First-principles data

r²SCAN with HSE06 band edges predicts that Cu on the Zr site (CuZr) in Cu$_{4}$Zr$_{7}$S$_{16}$ (space group R3m) (site 9b at 0.17 0.83 0.89) (remark: further charges may be stable) has a zero-phonon line energy E$_{ZPL}$ for capture of a hole by the defect with charge -2 of 0.84 eV, a relaxation energy for hole capture in charge state -2 of 0.27 eV, a mean phonon energy of the q → q + 1 hole-capture transition with q = -2 of 12 meV, a lower limit of the Huang-Rhys parameter for hole capture at q = -2 of 21.7, a crossing-point barrier for nonradiative multiphonon hole capture by the center in charge state -2 of 0.32 eV and a photoluminescence peak energy for radiative recombination of a valence-band hole with the defect in charge state -2 of 0.58 eV.